compound	symmetry	method	result
RhSe2Cl7	P2_1/c, No. 14	DD-r2SCANH with spin-orbit coupling	excess of the least direct gap over the band gap by DD-r2SCANH 0.03 eV
Y6GaS4	Cmcm, No. 63	r2SCAN+rVV10	magnetic moment 0.00 μB/atom